According to DFT-r2SCAN, Au<sub>2</sub>CdSnTe<sub>4</sub> (I-42m, #121) has a formation energy of -0.2 eV/atom.
At the DFT-r2SCAN level, BeAg2I4 (I-42m) shows a formation energy of -0.6 eV/atom.
At the DFT-HSE06 level, BeZnPb<sub>2</sub>Sb<sub>3</sub>P (P1, #1) (remark: doubtful: it includes the strain energy of another functional's geometry) shows a formation energy of 0.0 eV/atom.
According to RPA@r2SCAN, HfTi<sub>2</sub>GeC<sub>4</sub> (P3m1, #156) has a formation energy of -0.1 eV/atom.
At the optB86b-vdW level, HfZrSn<sub>2</sub>O<sub>8</sub> (C2, #5) (remark: doubtful: it includes the strain energy of another functional's geometry) shows a formation energy of -2.7 eV/atom.
At the DFT-HSE06 level, LaScF6 (Fm-3m) shows a formation energy of -4.3 eV/atom.
At the DFT-PBEsol level, Ti6SiSn2 (P-62m) shows a formation energy of -0.5 eV/atom.
According to SCAN, TaNb<sub>2</sub>VN<sub>4</sub> (P3m1, #156) (remark: doubtful: it includes the strain energy of another functional's geometry) has a formation energy of -1.3 eV/atom.
At the HSE06+D3(BJ) level, YBi<sub>3</sub>S<sub>4</sub>Se<sub>2</sub> (Pm, #6) shows a formation energy of -0.9 eV/atom.
At the rev-vdW-DF2 level, W<sub>2</sub>NbS<sub>3</sub>Se<sub>3</sub> (Cm, #8) (remark: doubtful: it includes the strain energy of another functional's geometry) shows a formation energy of -0.9 eV/atom.
According to SCAN, Zr<sub>2</sub>RuRh (Fm-3m, #225) has a formation energy of -0.8 eV/atom.
According to PET-OMAD-S (machine-learned potential), Sn4S3Te (C2/m) has a formation energy of -0.4 eV/atom.
At the DFT (LDA) level, NaPbIrH<sub>6</sub> (F-43m, #216) shows a formation energy of -0.3 eV/atom.
At the MS-PBEl level, SnMo3S2Se6 (P3m1) (remark: doubtful: it includes the strain energy of another functional's geometry) shows a formation energy of -0.4 eV/atom.
According to DFT-r2SCAN, Hg<sub>2</sub>Mg<sub>3</sub>S<sub>2</sub>Te<sub>3</sub> (R3m, #160) has a formation energy of -0.8 eV/atom.
At the DFT-r2SCAN level, Ta3GaC2 (P63/mmc) shows a formation energy of -0.7 eV/atom.
According to DFT-r2SCAN, K<sub>4</sub>InI<sub>4</sub>Br (Cm, #8) has a formation energy of -1.6 eV/atom.
At the AM05 level, Ca<sub>2</sub>Pd<sub>3</sub>In (R-3m, #166) (remark: doubtful: it includes the strain energy of another functional's geometry) shows a formation energy of -0.7 eV/atom.
At the DFT (LDA) level, Sc<sub>2</sub>SbS (R3m, #160) shows a formation energy of -1.4 eV/atom.
At the AM05 level, LaZnPO (R-3m, #166) (remark: doubtful: it includes the strain energy of another functional's geometry) shows a formation energy of -1.9 eV/atom.
According to DFT-PBEsol, Zn<sub>3</sub>NF<sub>3</sub> (Pm-3m, #221) has a formation energy of -1.4 eV/atom.
According to vdW-DF-cx, CsZnAs (P6<sub>3</sub>/mmc, #194) has a formation energy of -0.5 eV/atom.
According to DFT-HSE06, LaPtNAs (P4/nmm, #129) has a formation energy of -0.9 eV/atom.
At the DFT-HSE06 level, Pb<sub>3</sub>Cd<sub>2</sub>S<sub>5</sub> (R-3m, #166) (remark: doubtful: it includes the strain energy of another functional's geometry) shows a formation energy of -0.6 eV/atom.
At the DFT-HSE06 level, LaPt<sub>2</sub>Sn<sub>2</sub> (I4/mmm, #139) (remark: doubtful: it includes the strain energy of another functional's geometry) shows a formation energy of -1.0 eV/atom.
At the r2SCAN+rVV10+SOC level, CsAgBr<sub>2</sub> (R-3m, #166) shows a formation energy of -1.3 eV/atom.
At the DFT-HSE06 level, In2SnGeS4 (P2/m) shows a formation energy of -0.3 eV/atom.
According to DFT (LDA), Mg3Sc2Rh (P4/mmm) has a formation energy of -0.4 eV/atom.
At the revTPSS level, CsYTe<sub>2</sub> (R3m, #160) (remark: doubtful: it includes the strain energy of another functional's geometry) shows a formation energy of -1.5 eV/atom.
At the DFT-PBEsol level, Ca<sub>6</sub>PtO<sub>8</sub> (Fm-3m, #225) shows a formation energy of -2.6 eV/atom.
According to DFT-r2SCAN, Sc<sub>3</sub>GaO (P6<sub>3</sub>/mmc, #194) has a formation energy of -1.6 eV/atom.
At the PET-OMAD-S (machine-learned potential) level, LaPt<sub>2</sub>Au (P4/mmm, #123) shows a formation energy of -0.7 eV/atom.